- LiCaGaF6 [P312]: r²SCAN-L mean electron mass 0.63 electron masses
- NbRh [P2_1/m], (0 1 0) facet, 9.1 Å film: PET-OMAD-S (machine-learned potential) surface energy 2.24 J/m²
- La2Zn4GaAl3 [P-4m2], V_La× center, 30-atom cell, from the pure elements: r²SCAN+D3(BJ) defect formation energy 4.82 eV
- Au2ZnAt4 [P-42m], Cd_Zn center, 1 in 4: r²SCAN lattice constant a 6.605 Å, lattice constant c 6.181 Å, mean distance from the doped site to its 4 nearest neighbours 2.916 Å, change in volume per atom 1.093 %